HSE06 hybrid DFT predicts that the point defect Cu_Sn in tetragonal rutile tin dioxide (charge 0, spin 3/2, about C2v symmetry, nucleus: Cu with 6 O at 1.92 to 2.08 Å, part of the defect and with the most spin) (remark: transition-metal guests' couplings missed their lab check; the ground state is unsure; much of the isotropic part may be the PAW potential's error; the orbital term is left out, and may be large) has a principal value of A(⁶³Cu) closest to zero of -184 MHz, an intermediate-magnitude principal value of the ⁶³Cu hyperfine tensor of -193 MHz, a ⁶³Cu hyperfine A-tensor eigenvalue with the largest absolute value of -227 MHz and a core-shell contribution to the ⁶³Cu isotropic HFCC of -113 MHz.
HSE06 hybrid DFT predicts that the La_Hf–Cu_i center in monoclinic hafnium oxide (charge -1, spin 1/2, about C1 symmetry, nucleus: Cu with 3 O at 1.94 to 2.23 Å and 4 Hf at 2.59 to 2.77 Å, part of the defect and with the most spin) (remark: transition-metal guests' couplings missed their lab check; this charge is never the stable one; much of the isotropic part may be the PAW potential's error; the orbital term is left out, and may be large) has a principal value of A(⁶³Cu) closest to zero of 1774 MHz, an intermediate-magnitude principal value of the ⁶³Cu hyperfine tensor of 1836 MHz, a ⁶³Cu hyperfine A-tensor eigenvalue with the largest absolute value of 1926 MHz and a core-shell contribution to the ⁶³Cu isotropic HFCC of 3.00 MHz.